We ran r2SCAN meta-GGA on RbMg4AlV4Si16O48 [P-1] and found that its heat of formation is -2.9 eV per atom.
We ran r2SCAN meta-GGA on BiIn2O3F3 [P2/c] and found that its heat of formation is -2.2 eV per atom.
When Ti2AgC [P-3m1] is calculated with r2SCAN meta-GGA, the heat of formation is -0.5 eV per atom.
When Sr23SiO24 [Pm] is calculated with r2SCAN meta-GGA, the heat of formation is -2.9 eV per atom.